At the r2SCAN+rVV10 level, Ti(OiPr)4 adsorbed on bare In0.5Ga0.5As(110) (non-dissociative adsorption, θ = 0.51 nm⁻²) (remark: the alloy is an ordered stand-in) shows a surface deformation energy of 0.34 eV, an energy cost of distorting the adsorbate from its free geometry to its adsorbed geometry of 0.56 eV, an adsorbate-surface interaction energy E_int at the adsorbed geometry of -2.73 eV and a nonlocal vdW term of the adsorption energy of -0.83 eV.
According to harmonic transition-state theory on rev-vdW-DF2, the splitting of adsorbed Rh(acac)(CO)₂ into Rh(CH₃C(O)CHC(CH₂)O)(CO)₂* and H* on Rh(111) with a preadsorbed C₂H₅ density of 5.1 per nm² (1.57 nm² cell, acac: acetylacetonate) (remark: this method missed its lab check on clean surfaces' barriers; the barrier may be too high, as the path starts above the reactants' lowest state; may be too fast, as any rise to the separated fragments isn't counted) has a decadic logarithm of the forward rate coefficient in s⁻¹ at 200 °C of -10.0, a decadic logarithm of the forward rate coefficient in s⁻¹ at 300 °C of -6.1, a decadic logarithm of the forward rate coefficient in s⁻¹ at 400 °C of -3.4 and a log₁₀ of the reaction probability per gas-surface collision at 300 °C, without blocking by the layer of -11.7.
At the r2SCAN level, an In atom (bonded to 6 O; 3.77 Å from the defect) at interstitial H (charge -1; as H on metal; nearest metals Zn at 1.7 Å, Zn at 1.7 Å, Zn at 1.7 Å, Zn at 3.3 Å and Zn at 3.4 Å) in amorphous In-Zn-O with In:Zn = 1:5 (remark: such values missed their lab check, which had only other elements; a learned potential made the glass; usually not the lowest form at this charge) shows a nuclear quadrupole interaction constant C_Q(¹¹⁵In) of 178 MHz and an asymmetry parameter of the nuclear quadrupole interaction of 0.25.
At the PBEsol level, diffusion of the pair of substitutional Cu and a vacancy on Al sites along the coincidence interface of Al3Sc(111) with Ti-terminated TiN(111) (1:4 lattice match, 0° rotation, strains of -3.4% and -3.4% in TiN) (remark: the same calculation in r2SCAN missed its lab check; an idealized interface) shows a [10-1] migration barrier of 1.15 eV, a [-12-1] migration barrier of 1.15 eV, a lowest-direction migration energy relative to bulk of -0.01 eV and a migration barrier in the easiest direction minus the bulk's, plus the segregation energy of 0.47 eV.